First-principles data

Li2ZnHfH8 [P-1], at 5 GPa; PBE0; theoretical lowest direct bandgap: 3.916 eV